Simulation summary

Crystal & Symmetry & System & Method & Remark & Result & lab value \\
\hline
Ag2In2Mo9Se11 & C2/c & temperature: 300 & Boltzmann equation in r2SCAN & - & r2SCAN average phonon linewidth-to-frequency ratio at room temperature 12.6 % & - \\
PdRe$_2$O$_8$ & #81 & - & the Bethe-Salpeter equation (on r2SCAN's bands) & - & BSE binding energy of the lowest singlet exciton 1.710 eV; first bright exciton energy above S$_1$ 237 meV; energy of the first non-dark singlet exciton relative to the lowest singlet 237 meV; total oscillator strength of the lowest bright exciton 0.14 per nm³; lowest bright exciton oscillator strength for optimally polarised light 0.2 per nm³; singlet–triplet energy gap ΔE$_{ST}$ 410.8 meV & - \\
SrAg$_4$Au(11-20) slab & #187 & - & DFT (PBEsol) & - & WF 3.89 eV & - \\
VO(AsO$_4$) & #85 & - & r2SCAN+U & - & shear modulus of elasticity 38 GPa; elastic modulus 86 GPa & - \\
YPdSi$_2$(170) slab & #63 & - & r2SCAN+rVV10 & - & E$_{surf}$ 1.48 J/m² & - \\
langasite Ba$_3$Fe$_3$TaSi$_2$O$_{14}$ & - & temperature: 300 & Boltzmann equation in PET-OMat, on a structure that the potential relaxed and DFT didn't & without scattering by spins & mean phonon thermal conductivity κ$_{ph}$ at room temperature from the Peierls-Boltzmann equation with a learned interatomic potential 1.62 W/m·K; largest principal value of the lattice thermal conductivity tensor at room temperature (machine learning interatomic potential, phonon BTE) 2.23 W/m·K; smallest principal value of the MLIP-based BTE lattice thermal conductivity tensor at room temperature 1.32 W/m·K; ratio of largest to smallest principal lattice thermal conductivity at room temperature from the phonon Boltzmann equation with a machine-learnt potential 1.69; average isotopically pure lattice thermal conductivity at room temperature (BTE, machine-learning potential) 1.63 W/m·K; phonon thermal conductivity along a at room temperature from the BTE with MLIP force constants 1.32 W/m·K & - \\
Sc$_2$Mg$_{14}$N$_3$ & #164 & - & r2SCAN meta-GGA & - & total magnetic moment per atom 0.00 Bohr magnetons per atom & - \\
TlMg$_2$SbO$_6$ & #146 & - & evGW0 from r2SCAN & - & lowest direct quasiparticle bandgap at the evGW₀ level 3.99 eV & - \\
BaPb$_2$F$_6$ & #71 & - & HSE06 hybrid DFT & - & calculated bandgap 5.81 eV & - \\
PrZn3P3 & P63/mmc & - & self-consistent phonons (a learned potential corrected by r2SCAN, on DFT's structure as the potential relaxed it when warm) & - & SCPH phonon free energy at 600 K using a machine-learned potential corrected to r2SCAN -147.8 meV/atom; mean atomic volume at 600 K by SCPH with an r²SCAN-corrected machine-learned force field 20.58 A^3/atom; SCPH anharmonicity parameter σ at T = 600 K with an interatomic potential corrected to the r2SCAN level 0.35 & - \\
Zn$_2$InOF$_5$ & #35 & - & r2SCAN+rVV10 & - & formation energy from the elements -2.48 eV per atom & - \\
NaZn$_2$ScO$_4$ & #166 & temperature: 300 & Boltzmann equation in PET-MAD, on a structure that the potential relaxed and DFT didn't & - & relative weight of the Wigner coherence term in κ$_{lat}$ at room temperature (BTE with an ML interatomic potential) 2.21 %; fractional four-phonon scattering rate Γ$_4$/Γ$_{tot}$ of heat-carrying phonons at room temperature from the Boltzmann transport equation (BTE) using an ML interatomic potential 6.8 %; phonon mean free path at 50% cumulative lattice thermal conductivity at room temperature (BTE, machine-learning potential) 23.5 nm; phonon thermal conductivity along a at room temperature from the BTE with MLIP force constants 17.02 W/m·K; lattice thermal conductivity along the b axis at room temperature from the Boltzmann transport equation with a machine-learning potential 17.02 W/m·K; c-axis phonon thermal conductivity κ$_{ph}$ at room temperature (Boltzmann transport equation, MLFF) 3.72 W/m·K & - \\
BONH$_2$(100) slab & #19 & - & r2SCAN+rVV10 & - & E$_{surf}$ 0.19 J/m² & - \\
TiRhPt$_6$BeSi(001) slab & #107 & - & r2SCAN meta-GGA & - & E$_{surf}$ 1.78 J/m² & - \\
WTe$_2$O$_7$ & #31 & - & r2SCAN+D4 & - & static k value 16.9 & - \\
(SF$_3$)(BF$_4$) & #19 & - & r2SCAN+rVV10 & - & formation energy from the elements -2.37 eV per atom & (SF3)(BF4) (phase not stated): formation enthalpy -2025 kJ/mol (298 K) \\
ZnS & #205 & - & HSE06 hybrid DFT & - & clamped-ion dielectric permittivity ε(∞) 6.14; frequency of the softest optical mode at the Brillouin-zone center 76 cm^-1; highest optical phonon frequency for q → 0 including the nonanalytic term 341 cm^-1 & ZnS (phase not stated): electronic permittivity 5.105 \\
LaAuTe$_2$ & #57 & temperature: 300 & Boltzmann equation in PET-MAD, on a structure that the potential relaxed and DFT didn't & - & relative weight of the Wigner coherence term in κ$_{lat}$ at room temperature (BTE with an ML interatomic potential) 18.25 %; fractional four-phonon scattering rate Γ$_4$/Γ$_{tot}$ of heat-carrying phonons at room temperature from the Boltzmann transport equation (BTE) using an ML interatomic potential 16.8 %; phonon mean free path at 50% cumulative lattice thermal conductivity at room temperature (BTE, machine-learning potential) 7.1 nm; phonon thermal conductivity along a at room temperature from the BTE with MLIP force constants 0.40 W/m·K; lattice thermal conductivity along the b axis at room temperature from the Boltzmann transport equation with a machine-learning potential 0.86 W/m·K; c-axis phonon thermal conductivity κ$_{ph}$ at room temperature (Boltzmann transport equation, MLFF) 1.03 W/m·K & - \\
Mn$_3$CoNi$_2$(10-12) slab & #164 & - & r2SCAN meta-GGA & - & WF 4.38 eV & - \\
Co$_3$P(131) slab & #63 & - & r2SCAN meta-GGA & - & WF 4.97 eV & - \\
Mg$_6$GaO$_8$ & #225 & - & r2SCAN meta-GGA & - & formation energy from the elements -2.65 eV per atom & - \\
LiSrO & P4/nmm & wavelength: 633, thickness: 10 & DFT (PBEsol) & - & smallest principal plasma frequency ħω_p 0.65 eV; ratio of the two largest principal plasma energies (smaller/larger) 1; width of the transparency window above the lowest plasmon 0.78 eV; reflectance (633 nm) 19 %; negative of the ratio of the real to the imaginary part of the permittivity at 633 nm 0.00; lightness L* 52 & - \\
Li$_2$O(001) slab & #141 & - & r2SCAN meta-GGA & - & E$_{surf}$ 0.70 J/m² & - \\
AgGaSi$_2$P$_4$ & #82 & temperature: 300, grain: 50 & Boltzmann equation in r2SCAN & - & κ$_l$,avg (300 K, phonon BTE, r2SCAN) 16.19 W/m·K; r2SCAN BTE phonon thermal conductivity κ$_{ph}$ in the direction of poorest heat conduction at room temperature 14.37 W/m·K; highest-to-lowest directional ratio of lattice thermal conductivity κ$_l$ at room temperature obtained by solving the BTE with r2SCAN force constants 1.19; r2SCAN Boltzmann-equation mean phonon linewidth relative to frequency at room temperature 0.77 %; r2SCAN BTE coherent share of κ$_{lat}$ at room temperature 0.48 %; r2SCAN orientationally averaged lattice thermal conductivity κ$_{lat}$ for 50 nm grains at room temperature 3.8 W/m·K & - \\